Calculated properties

interstitial H near the interface of SiO2 on the polar faces of 4H-SiC, 7.0 Å into the 4H-SiC from interface 2, the C face, (000-1), of 4H-SiC against SiO2, bonded to 1 C + 1 Si at charge +1, bonded to 4 Si at charge -1 | HISS (remark: one site in one model; shallow levels aren't counted) | stable charge state at the VBM of 4H-SiC: 1 e | thermodynamically stable charge state with the Fermi level at the 4H-SiC CBM: -1 e